Simulation summary

| Crystal | Symmetry | Functional | Remark | Mixing energy relative to Ti and Al in the P63/mmc structure [meV/atom] |
|---|---|---|---|---|
| AlTi | Amm2 | GGA-PBEsol | doubtful: it includes the strain energy of another functional's geometry | -286.2 |